1. MgAuZn (001) (space group P4/nmm): r2SCAN γ_surf 0.77 J/m²